DFT-r2SCAN gives an In atom (bonded to 5 O; to 4 O without the defect; 2.61 Å from the defect) at an O vacancy holding two H (charge +2; as one H on metal and a hydroxyl; the missing O was bonded to 3 In and 1 Zn; nearest metals In at 2.1 Å, In at 2.1 Å, In at 2.6 Å, Zn at 2.7 Å and Ga at 3.2 Å) in amorphous InGaZnO₄ quenched at 3 K/ps (remark: not checked against measurements; a learned potential made the glass; without the cell's charged background, about 0.2 eV higher per unit of positive charge; with the core hole its sign may differ) an initial-state In 1s binding-energy shift (relative to its element's mean in the defect-free film) of 0.64 eV and an initial-state In 1s binding-energy shift (relative to the same atom without the defect) of 0.29 eV. DFT-r2SCAN predicts that an In atom (bonded to 6 O; 3.09 Å from the defect) at interstitial H (charge -1; as H on metal; nearest metals Zn at 1.7 Å, In at 1.8 Å, In at 2.4 Å, In at 3.1 Å and Zn at 3.6 Å) in amorphous In-Ga-Zn-O (In:Ga:Zn = 2:1:2) (remark: not checked against measurements; a learned potential made the glass; usually not the lowest form at this charge; without the cell's charged background, about 0.2 eV higher per unit of positive charge; with the core hole its sign may differ) has an initial-state In 1s binding-energy shift (relative to its element's mean in the defect-free film) of -0.74 eV and an initial-state In 1s binding-energy shift (relative to the same atom without the defect) of -0.23 eV. DFT-r2SCAN gives an In atom (bonded to 6 O; 2.62 Å from the defect) at interstitial H (charge +1; as a hydroxyl; nearest metals In at 2.6 Å, In at 2.7 Å, In at 2.7 Å, Zn at 2.8 Å and Ga at 3.2 Å) in amorphous In-Ga-Zn-O (In:Ga:Zn = 2:1:1) (remark: not checked against measurements; a learned potential made the glass; without the cell's charged background, about 0.2 eV higher per unit of positive charge; with the core hole its sign may differ) an initial-state In 1s binding-energy shift (relative to its element's mean in the defect-free film) of 0.12 eV and an initial-state In 1s binding-energy shift (relative to the same atom without the defect) of 0.37 eV. DFT-r2SCAN predicts that an In atom (bonded to 6 O; 3.35 Å from the defect) at an O vacancy holding one H (charge +1; as H on metal; the missing O was bonded to 2 In, 1 Ga and 1 Zn; nearest metals Ga at 1.9 Å, In at 2.4 Å, In at 2.5 Å, Zn at 2.6 Å and In at 3.4 Å) in amorphous In-Ga-Zn-O (In:Ga:Zn = 3:1:1) (remark: not checked against measurements; a learned potential made the glass; without the cell's charged background, about 0.2 eV higher per unit of positive charge; with the core hole its sign may differ) has an initial-state In 1s binding-energy shift (relative to its element's mean in the defect-free film) of 0.00 eV and an initial-state In 1s binding-energy shift (relative to the same atom without the defect) of -0.07 eV.